transition-state theory on rev-vdW-DF2//r2SCAN+rVV10 run on clean W(110) surface, (tert-butylimido)tris(dimethylamido)tantalum adsorbed on a full inhibitor layer of (dimethylamino)trimethylsilane (bound by SiMe3(NMe2) → SiC5H14N* + ½ H2; 2.0 per nm²), less one molecule per cell,, lateral cell area 1.48 nm², under 10 Pa of gas (remark: not checked against measurements; with estimated vibrations) finished: log10 of the fractional coverage of physisorbed or chemisorbed intact molecules in equilibrium with the gas at 250 °C, not counting reactions = -3.2
transition-state theory on HSE06-D3(BJ)//r2SCAN+rVV10 run on amorphous TiO₂ with 4.1×10¹⁴ OH/cm², tetrakis(dimethylamido)hafnium adsorbed on a full inhibitor layer of 3-hexyne (bound by hexyne + H* → C6H11*; 2.7 per nm²), lateral cell area 1.46 nm², under 10 Pa of gas (remark: not checked against measurements; one patch of a glass that a learned potential made; with estimated vibrations) finished: log10 of the fractional coverage of physisorbed or chemisorbed intact molecules in equilibrium with the gas at 250 °C, not counting reactions = -9.5
transition-state theory on rev-vdW-DF2//r2SCAN+rVV10 run on amorphous Al₂O₃ with 7.2×10¹⁴ OH/cm², tricarbonyl(trimethylenemethane)ruthenium adsorbed on a full inhibitor layer of bis(dimethylamino)dimethylsilane (bound by SiMe2(NMe2)2 + H* → SiC4H12N* + C2H7N; 1.8 per nm²), less one molecule per cell,, lateral cell area 1.11 nm², under 10 Pa of gas (remark: not checked against measurements; one patch of a glass that a learned potential made; the slab has a lower form; with estimated vibrations) finished: log10 of the fractional coverage of physisorbed or chemisorbed intact molecules in equilibrium with the gas at 250 °C, not counting reactions = -7.9
transition-state theory on optB88-vdW//r2SCAN+rVV10 run on clean TiSi₂(001) with the C54 structure, HfCl4 adsorbed on a full inhibitor layer of acetic acid (bound by AcOH → C2H3O2* + H*; 3.2 per nm²), lateral cell area 1.57 nm², under 10 Pa of gas (remark: not checked against measurements; the slab has a lower form; with estimated vibrations) finished: log10 of the fractional coverage of physisorbed or chemisorbed intact molecules in equilibrium with the gas at 250 °C, not counting reactions = 0.0
transition-state theory on rev-vdW-DF2//r2SCAN+rVV10 run on amorphous SiO₂ with a methylated surface, used as a model of SiOCH, having 2.8 Si-CH₃ and 1.4 OH per square nanometer, H2O adsorbed on a full inhibitor layer of acetic acid (bound by AcOH + OH* → C2H3O2* + H2O; 0.7 per nm²), lateral cell area 1.45 nm², under 10 Pa of gas (remark: r2SCAN+rVV10 missed its lab check on layers' densities and losses; one patch of a glass that a learned potential made; the slab may have a lower form) finished: log10 of the fractional coverage of physisorbed or chemisorbed intact molecules in equilibrium with the gas at 250 °C, not counting reactions = -6.9
transition-state theory on rev-vdW-DF2//r2SCAN+rVV10 run on wurtzite-structure (B4) CoO(0001) with 5.7 bridging OH per nm², standing in for the native oxide of cobalt, bis(ethylcyclopentadienyl)ruthenium adsorbed on a full inhibitor layer of acetylacetone (enol) (bound by Hacac + OH* → C5H7O2* + H2O; 2.8 per nm²), less one molecule per cell,, lateral cell area 1.40 nm², under 10 Pa of gas (remark: not checked against measurements; this method nearly closes the oxide's gap; with estimated vibrations) finished: log10 of the fractional coverage of physisorbed or chemisorbed intact molecules in equilibrium with the gas at 250 °C, not counting reactions = -8.4
transition-state theory on HSE06-D3(BJ)//r2SCAN+rVV10 run on amorphous Ta₂O₅ with 4.7×10¹⁴ OH/cm², trimethoxy(propyl)silane adsorbed, lateral cell area 1.27 nm², under 10 Pa of gas (remark: not checked against measurements; one patch of a glass that a learned potential made; the slab has a lower form) finished: log10 of the fractional coverage of physisorbed or chemisorbed intact molecules in equilibrium with the gas at 250 °C, not counting reactions = -2.0
transition-state theory on rev-vdW-DF2//r2SCAN+rVV10 run on amorphous HfO₂ with 6.7×10¹⁴ OH/cm², trimethylaluminium adsorbed, lateral cell area 1.19 nm², under 10 Pa of gas (remark: not checked against measurements; one patch of a glass that a learned potential made) finished: log10 of the fractional coverage of physisorbed or chemisorbed intact molecules in equilibrium with the gas at 250 °C, not counting reactions = -2.6
transition-state theory on rev-vdW-DF2//r2SCAN+rVV10 run on Si(100)-(2×1), with one H on each dimer atom, carrying the product of Si-H* + RuCpEt(CO)2 → Si-RuEt(CO)2* + CpH, H2 adsorbed, lateral cell area 1.18 nm², under 10 Pa of gas (remark: not checked against measurements; includes a rearrangement of the surface) finished: log10 of the fractional coverage of physisorbed or chemisorbed intact molecules in equilibrium with the gas at 250 °C, not counting reactions = -4.1
transition-state theory on optB88-vdW//r2SCAN+rVV10 run on hydroxylated monoclinic ZrO₂(1̄11) with 4.5 bridging OH nm⁻², HfCl4 adsorbed on a full inhibitor layer of acetylacetone (enol) (bound by Hacac + OH* → C5H7O2* + H2O; 3.0 per nm²), lateral cell area 1.33 nm², under 10 Pa of gas (remark: not checked against measurements; the adsorbed precursor has a lower state, perhaps behind a barrier; with estimated vibrations) finished: log10 of the fractional coverage of physisorbed or chemisorbed intact molecules in equilibrium with the gas at 250 °C, not counting reactions = -8.7
transition-state theory on r2SCAN+rVV10 run on pristine TiN(100), MoF6 adsorbed on a full inhibitor layer of 3-hexyne (bound by hexyne → C6H9* + ½ H2; 2.8 per nm²), lateral cell area 1.78 nm², under 10 Pa of gas (remark: not checked against measurements; its electronic state is in doubt; with estimated vibrations) finished: log10 of the fractional coverage of physisorbed or chemisorbed intact molecules in equilibrium with the gas at 400 °C, not counting reactions = 0.0
transition-state theory on r2SCAN+rVV10 run on bare Cu(111), SiH2I2 adsorbed on a full inhibitor layer of butanethiol (bound by BuSH → C4H9S* + ½ H2; 6.1 per nm²), 1.48 nm² cell, gas at 10 Pa (remark: not checked against measurements; with estimated vibrations) finished: log10 of the fractional coverage of physisorbed or chemisorbed intact molecules in equilibrium with the gas at 400 °C, not counting reactions = -11.7
transition-state theory on rev-vdW-DF2//r2SCAN+rVV10 run on amorphous MoO3 with 4.1 OH per nm² (a model of molybdenum's native oxide), HfCl4 adsorbed on a full inhibitor layer of butylphosphonic acid (bound by BuPO3H2 + OH* → PC4H10O3* + H2O; 3.4 per nm²), 1.46 nm² cell, gas at 10 Pa (remark: not checked against measurements; a structure isn't fully relaxed; one patch of a glass that a learned potential made; with estimated vibrations) finished: log10 of the fractional coverage of physisorbed or chemisorbed intact molecules in equilibrium with the gas at 250 °C, not counting reactions = -4.2
transition-state theory on rev-vdW-DF2//r2SCAN+rVV10 run on clean Ru(0001) surface, tricarbonyl(trimethylenemethane)ruthenium adsorbed on a full inhibitor layer of pentanenitrile (bound by BuCN → C5H8N* + ½ H2; 2.5 per nm²), lateral cell area 1.57 nm², under 10 Pa of gas (remark: not checked against measurements; with estimated vibrations) finished: log10 of the fractional coverage of physisorbed or chemisorbed intact molecules in equilibrium with the gas at 250 °C, not counting reactions = -8.6
transition-state theory on optB88-vdW//r2SCAN+rVV10 run on clean Mo(110) surface, Mo(CO)6 adsorbed on a full inhibitor layer of CF3COOH (bound by CF3COOH → C2OF3* + O* + ½ H2; 3.9 per nm²), less one molecule per cell,, lateral cell area 1.54 nm², under 10 Pa of gas (remark: not checked against measurements; with estimated vibrations) finished: log10 of the fractional coverage of physisorbed or chemisorbed intact molecules in equilibrium with the gas at 250 °C, not counting reactions = -4.9
transition-state theory on r2SCAN+rVV10 run on bare Co(0001), HfCl4 adsorbed on a full inhibitor layer of acetic acid (bound by AcOH → C2H3O2* + ½ H2; 6.8 per nm²), less one molecule per cell,, 1.47 nm² cell, gas at 10 Pa (remark: not checked against measurements; the inhibitors move aside, over an unknown barrier; with estimated vibrations) finished: log10 of the fractional coverage of physisorbed or chemisorbed intact molecules in equilibrium with the gas at 250 °C, not counting reactions = 0.0
transition-state theory on r2SCAN+rVV10 run on amorphous WO3 with 4.1 OH per nm² (a model of tungsten's native oxide), (cyclopentadienyl)trimethoxohafnium adsorbed, 1.46 nm² cell, gas at 10 Pa (remark: not checked against measurements; a structure isn't fully relaxed; one patch of a glass that a learned potential made; the adsorbed molecule has a nearly broken bond) finished: log10 of the fractional coverage of physisorbed or chemisorbed intact molecules in equilibrium with the gas at 250 °C, not counting reactions = -0.6
transition-state theory on rev-vdW-DF2//r2SCAN+rVV10 run on amorphous Si3N4 with 4.3 NH2 and 4.3 NH per nm², HfCl4 adsorbed on a full inhibitor layer of acetylacetone (enol) (bound by Hacac + NH2* → C5H7O2* + NH3; 3.4 per nm²), 1.16 nm² cell, gas at 10 Pa (remark: not checked against measurements; one patch of a glass that a learned potential made; the slab has a lower form; with estimated vibrations) finished: log10 of the fractional coverage of physisorbed or chemisorbed intact molecules in equilibrium with the gas at 250 °C, not counting reactions = -2.2
transition-state theory on HSE06-D3(BJ)//r2SCAN+rVV10 run on Cu₂O(100) with 5.6 bridging OH per 100 Å² (model for the native oxide on copper), (dimethylamino)trimethylsilane adsorbed, lateral cell area 1.43 nm², under 10 Pa of gas (remark: not checked against measurements) finished: log10 of the fractional coverage of physisorbed or chemisorbed intact molecules in equilibrium with the gas at 250 °C, not counting reactions = -4.1
transition-state theory on r2SCAN+rVV10 run on OH-terminated disordered RuO₂ layer on Ru(0001) at 3.8 OH/nm², modelling native ruthenium oxide, HfCl4 adsorbed on a full inhibitor layer of acetic acid (bound by AcOH + OH* → C2H3O2* + H2O; 3.8 per nm²), less one molecule per cell,, lateral cell area 1.57 nm², under 10 Pa of gas (remark: not checked against measurements; a better pose may have been missed; one patch of a glass that a learned potential made; the reference layer relaxed to a lower form; with estimated vibrations) finished: log10 of the fractional coverage of physisorbed or chemisorbed intact molecules in equilibrium with the gas at 250 °C, not counting reactions = 0.0